[PBEsol+D3] cubic Cl2Mg3Te2 (space group I2_13, no. 199): volume per atom = 24 Å3/atom
[r²SCAN] hexagonal BeSTe2Zn2 (space group P6_3mc, no. 186), -3% biaxial strain in the (11-20) plane: volume per atom = 23 Å3/atom